Compound  Space group  System  Method  Calculated bandgap energy [eV]
ordered AlTe0.5Se0.25S0.25  #156  ε_[1-100] = +2%, uniaxial  GW (G0W0@PBE)  1.5